First-principles data

According to HSE, zinc replacing lithium (10-fold site) in Li4OBr2 (I4/mmm) (1 in 36) has a calculated width of the largest electronic gap close to EF of 3.879 eV, a calculated electronic gap between occupied and empty levels of 0.944 eV, a total spin magnetic moment of the cell of 1 μB and a highest spin magnetic moment among all atomic sites of 0.190 μB. At the HSE level, Y8C3N (R-3m) shows a mean density of states in a window of roughly ±0.4 eV centred on EF of 0.498 states/eV per atom. At the GGA-PBEsol level, Ga4Au4Pd3NiPt4 (I4mm) shows a longitudinal sound velocity vl (polycrystalline) of 4.126 km s⁻¹, a transverse sound velocity vt of the polycrystalline aggregate of 1.830 km s⁻¹ and a Debye temperature derived from elastic moduli of 250.4 K. At the r2SCAN+SOC level, gallium replacing zinc in ZnRhIrTa (I-4m2) (12.5% Ga) shows a mean density of states in a window of roughly ±0.4 eV centred on EF of 0.294 states/eV per atom. At the GGA-PBEsol level, Sc4Te4Se (C2/m) shows a formation energy from the elements of -1.4 eV/atom. According to LDA, Ti2GeO6 (C222) has a volume per atom of 18 Å³/atom. According to r²SCAN, the (1 0 0) surface plane of AlCu2Ni (I-4m2) (5.4 Å film) has an average nearest-neighbor distance of 2.466 Å, a distance between the top and bottom atomic planes of the slab of 3.638 Å and a shortest interatomic distance of 2.434 Å. According to HISS, a neutral nitrogen vacancy (next to 1 Nb and 5 Ti) in NbTi4HfN6 (Pm) (24-atom cell) has a mean density of states in a window of roughly ±0.4 eV centred on EF of 0.319 states/eV per atom. According to HSE, neutral hafnium on the germanium site (site 1 of 2) in SnHfGe2O8 (Imm2) (36-atom cell, from the pure elements) (remark: doubtful: it includes the strain energy of another functional's geometry) has an energy of formation of -5.8 eV. According to r2SCAN+D3(BJ)-ATM, YRb2CsI6 (R3) has a calculated width of the largest electronic gap close to EF of 4.036 eV and a calculated electronic gap between occupied and empty levels of 4.036 eV. At the PBEsol+SOC level, the (11-20) surface plane of RhSrF6 (R-3m) (3.6 Å film) shows a net magnetization of 0.1 μB per atom. According to SevenNet-0 (machine-learned potential), YTi2Co2 (I4/mmm) (remark: doubtful: it relaxed to a cell whose proportions differ from the given one's by over 8%) has a formation energy from the elements of -0.3 eV/atom.